Simulation summary

| Crystal | Symmetry | Case | Theory | Remark | Result |
|---|---|---|---|---|---|
| SbAs<sub>3</sub>O<sub>6</sub>(100) surface | P2<sub>1</sub> | - | r²SCAN | - | surface energy 0.37 J/m^2 |
| ordered Cs<sub>0.5</sub>K<sub>0.5</sub>InSb<sub>4</sub> | P2 | - | r²SCAN+rVV10 | - | shear modulus G 10 GPa; Young's modulus E 26 GPa |
| Fe<sub>14</sub>CoAl | Cmmm | - | r²SCAN | - | net spin moment 2.39 μB per atom |
| Cu<sub>3</sub>In<sub>2</sub>CmO<sub>6</sub> | C2/m | temperature: 300, grain: 50 | Boltzmann equation in the hybrid HSE06 | - | mean relative phonon linewidth at room temperature (BTE, HSE06) 2.12 %; off-diagonal share of the lattice thermal conductivity at room temperature in an HSE06 BTE calculation 3.56 % |
| HfTi<sub>2</sub>Nb<sub>4</sub>Mo(11-20) surface | R3m | - | r²SCAN | - | work function φ 4.46 eV |
| ordered In<sub>0.25</sub>Al<sub>0.75</sub>N | P-43m | - | r²SCAN | - | shear modulus G 105 GPa; Young's modulus E 266 GPa |
| aluminium tantalate (AlTaO<sub>4</sub>) | I4<sub>1</sub>md | - | r²SCAN with the gap of HSE06, with independent particles | - | extinction coefficient k of the film at 193 nm 0.99; index of refraction of the film at 193 nm 2.66 |
| LaRh<sub>3</sub>O<sub>6</sub> | Cmmm | - | r²SCAN | without scattering by electrons or spins; metallic, and in good metals electrons carry most of the heat; the lattice part leaves out scattering by electrons, so may be too high | aa component of the lattice thermal conductivity tensor at room temperature (BTE with r2SCAN force constants) 16.48 W m⁻¹ K⁻¹; lattice thermal conductivity along the b axis at room temperature (BTE, r2SCAN) 17.88 W m⁻¹ K⁻¹; c-axis lattice thermal conductivity at room temperature from the Boltzmann transport equation with r2SCAN 20.78 W m⁻¹ K⁻¹; isotope-pure κ<sub>ph</sub> at room temperature, averaged over directions (BTE, r2SCAN) 18.39 W m⁻¹ K⁻¹; lattice thermal conductivity along the most conductive direction at room temperature (BTE, r2SCAN) 20.78 W m⁻¹ K⁻¹ |
| Fe(OH)F | R3m | - | r²SCAN+rVV10 | the magnetic order is undecided | net spin moment 0.00 μB per atom |
| ordered BaHf<sub>0.5</sub>Ti<sub>0.5</sub>O<sub>3</sub> | Fm-3m | - | r²SCAN | - | net spin moment 0.00 μB per atom |
| ScNb<sub>3</sub>O<sub>6</sub> | P6<sub>3</sub>22 | - | HSE06 | - | calculated direct gap E<sub>g</sub>^dir 1.93 eV; calculated E<sub>gap</sub> with SO coupling 1.88 eV; calculated density 5.93 g/cc; signed distance to the hull of all other phases (positive above) -49 meV atom⁻¹ |
| La<sub>3</sub>TaV<sub>2</sub>O<sub>9</sub> | P2<sub>1</sub>/c | gap: own, wavelength: 589, thickness: 50 | r²SCAN+U with independent particles and r²SCAN+U's gap, where absorption reaches 1 per μm | - | absorption onset (α = 1 μm⁻¹) 1.58 eV |